{"formula": "Ru(0001) slab with an ordered (2×2) overlayer of O adatoms in threefold hcp positions (¼ monolayer)", "case": "N atom (bonded to H and 2 C, and to Ru of the surface; donating an H bond to O) of intact adsorbed HNEt2, surface coverage 0.99 nm⁻²", "xc": "r2SCAN on r2SCAN+rVV10 geometries", "ground-state Bader charge of N [e]": -1.12, "final-state Bader charge of N, including the core-hole charge [e]": -1.19, "number of electrons gained by the adsorbate on core-hole formation from Bader analysis, which overestimates the charge transfer": 0.38}
{"formula": "pre-reactive complex for the protonolysis reaction W(CH₃)₆ + HCOOH → W(HCOO)(CH₃)₅ + CH₄ in the gas phase", "case": "singlet spin state", "xc": "PW6B95-D3(BJ)//ωB97X-D3(BJ)", "remark": "not checked against measurements", "ΔH(298 K) relative to separated reactants [kJ mol⁻¹]": -16.2}
{"formula": "Nb in place of one Ti atom 4.2 Å below the Si-terminated C49-TiSi2(021) surface", "case": "axes a < c < b", "xc": "BEEF-vdW on rescaled rev-vdW-DF2 geometries", "remark": "the same calculation in rev-vdW-DF2 missed its lab check on pure metals; the real surface would probably be partly covered by its own adatoms", "substitutional energy of Nb at the Ti site (μ_Nb and μ_Ti from the pure solids) [eV]": 0.19, "segregation energy E_seg with respect to the same type of site at a depth of 4.5 Å (negative if this site is favoured) [eV]": -0.07}
{"formula": "the reaction Cu(P(CH3)3)(acac)* → Cu(P(CH3)3)* + acac* on Al-terminated θ-CuAl2(001) precovered with 8.2 O per nm²", "case": "1.83 nm² cell, acac: acetylacetonate", "xc": "harmonic transition-state theory on RPBE//rev-vdW-DF2", "remark": "the layer has a lower arrangement that the search missed; the saddle has no imaginary mode on a rigid slab; the surface itself rearranges; counts from the reactant's rearranged layer; the search may have missed a lower arrangement of the layer; any barrier to entering the layer is left out; the saddle is mainly another motion than the bond's breaking", "log10 of the reactive sticking probability at 300 °C, assuming no blocking by the layer": -0.3}
{"formula": "gaseous WF4(NH2)", "case": "name: amidotetrafluorotungsten", "xc": "G0W0@ωB97X-D3(BJ)//ωB97X-D3(BJ)", "remark": "not checked against measurements", "EB of occupied level 7 (numbered from the HOMO, degenerate levels grouped) [eV]": 15.9, "EB of occupied level 8 (numbered from the HOMO, degenerate levels grouped) [eV]": 16.3, "EB of occupied level 9 (numbered from the HOMO, degenerate levels grouped) [eV]": 16.5, "EB of occupied level 10 (numbered from the HOMO, degenerate levels grouped) [eV]": 17.0, "EB of occupied level 11 (numbered from the HOMO, degenerate levels grouped) [eV]": 17.9, "EB of occupied level 12 (numbered from the HOMO, degenerate levels grouped) [eV]": 18.6}
{"formula": "hydroxylated bixbyite In2O3(111), with 3.4 bridging OH per nm²", "case": "surface In atom (bonded to 5 O; 1.5 Å below the adsorbate-free surface's top heavy atom) beside the adsorbed product of the step O-InMe2* + H2O2 → O-InMe(OMe)* + H2O (earlier: InMe3 binds at O-H and loses Me as CH4), coverage 0.56 per nm²", "xc": "r2SCAN ΔSCF on r2SCAN+rVV10 geometries", "remark": "its lab check passed, but had no case like this; its calibration, in a metal, may not carry over; the product may have lower forms", "In 3d5/2 BE (vs. E_vac of the adsorbate-free surface, one-point calibration to experiment) [eV]": 448.75}
{"formula": "a 3-atom Zn cluster on Rh(111)", "case": "lowest flat-lying form", "xc": "PBEsol", "shortest Zn-Zn distance in the cluster [Å]": 2.67, "shortest interatomic distance to Rh in the surface [Å]": 2.52, "net atomic charge summed over the cluster, Bader method [e]": 0.77, "μ_spin(cluster), Hirshfeld [μB]": 0.0, "metal–support adhesion energy of the whole cluster, with the free cluster held in its adsorbed shape (positive if bound) [eV]": 5.74}
{"formula": "O diffusion along the coincidence interface of Cu(111) with two sheets of graphene", "case": "graphene strained by -1.5% and -1.5% to fit a 12:13 surface-cell match at 16.1° rotation", "xc": "rev-vdW-DF2", "remark": "the same calculation in r2SCAN missed its lab check; an idealized interface", "Arrhenius activation energy for diffusion along [1̄01], including any point-defect formation term [eV]": 0.39, "Arrhenius activation energy for diffusion along [12̄1], including any point-defect formation term [eV]": 0.39, "minimum activation energy over directions, referenced to bulk diffusion [eV]": -0.12, "ΔQ + E_seg for the direction of lowest activation energy, with ΔQ = Qgb − Q_bulk [eV]": -1.71}